{"compound": "180° domain wall on the (11-20) plane in wurtzite BeO", "system": "armchair domain wall between opposite polarities, +4% biaxial strain transverse to the polar axis", "method": "r²SCAN+rVV10", "mean Be bond length inside a domain [Å]": 1.679, "avg. Be bond length, DW region [Å]": 1.674, "d_mean(Be) at the domain-wall-motion transition state [Å]": 1.683}